* Sr3Sc2O7 in I4/mmm: r²SCAN (remark: the magnetic order is undecided) net moment 0.17 μB/atom
* CuAuGe in I-4m2: r²SCAN net moment 0.00 μB/atom
* PaAg2SbO6 in R3, rhombohedral: HSE calculated least direct gap 3.00 eV
* Co12Fe2P7 in P-6, hexagonal: r²SCAN volume 10.9 Å³/atom
* MnMoSb2 in P21/m, monoclinic: r2SCAN+rVV10 volume 20.0 Å³/atom
* Y7TbH16 in Fm-3m, cubic: r²SCAN shear modulus 54 GPa, Young's modulus 134 GPa
* ZrKRb2SeIF4 in I4mm, tetragonal: HSE calculated least direct gap 4.79 eV, calculated band gap with spin-orbit coupling 4.62 eV
* Ta2SiO7 in C2, monoclinic: r2SCAN+rVV10 volume 12.1 Å³/atom
* Sc3O5 in P1, triclinic: r²SCAN density 3.68 g/cm³, energy above competing phases 107 meV/atom, cohesive energy 6.80 eV/atom
* MnPbO3 in R-3c, rhombohedral: r2SCAN+U+rVV10 net moment 0.60 μB/atom
* SrRbCsSi4 in R3, rhombohedral: r²SCAN calculated band gap 1.80 eV
* FeAsO3 in R-3, rhombohedral: r2SCAN+U+rVV10 bulk modulus 49 GPa
* NiMn3Y2 in R-3m, rhombohedral, double counting: fixed, bands: pbesol, kelvin: 600: PBEsol+DMFT at 600 K with a fixed double counting, paramagnetic paramagnet's gap by DMFT 0.0 eV, paramagnet's largest lasting local moment along one axis by DMFT 3.20 μB, largest instantaneous local moment along one axis by DMFT 3.42 μB
* Er2Al3N5 in Cmc21: r²SCAN (remark: 4f moments left out) net moment 0.00 μB/atom
* NbAs in Pnma, orthorhombic: r²SCAN net moment 0.00 μB/atom
* Mg3SbN in P-3m1, trigonal: r²SCAN density 4.09 g/cm³, energy above competing phases 37 meV/atom, cohesive energy 3.21 eV/atom
* Zn3WO5 in P-62c: r²SCAN density 6.53 g/cm³, energy above competing phases 216 meV/atom, cohesive energy 4.54 eV/atom
* BeFeSi2 in Fm-3m, cubic: r²SCAN net moment 0.00 μB/atom
* CrCaC in P63/mmc, hexagonal: r²SCAN (remark: the magnetic order is undecided) net moment 0.00 μB/atom
* ScMnCdHoO6 in R3, rhombohedral: r2SCAN+U density 6.55 g/cm³, energy above competing phases 84 meV/atom
* Ti4Fe3CoSb4 in P-43m, double counting: fixed, bands: pbesol, kelvin: 600: PBEsol+DMFT at 600 K with a fixed double counting, paramagnetic paramagnet's gap by DMFT 0.0 eV, mass enhancement by DMFT 1.89, electronic heat capacity coefficient γ by DMFT, per formula unit 101.8 mJ/(mol K²), paramagnet's largest lasting local moment along one axis by DMFT 0.95 μB, largest instantaneous local moment along one axis by DMFT 1.86 μB
* ThFeCH in P42/mmc, tetragonal: r²SCAN shear modulus 81 GPa, Young's modulus 206 GPa
* CrCa2H6 in Fm-3m, cubic: r²SCAN energy of formation -0.47 eV/atom
* OsTi2O6 in P21/c, monoclinic: r2SCAN+U largest atomic moment 0.75 μB, magnetisation 0.00 T, lead of parallel spins over the best other order -135.2 meV per magnetic atom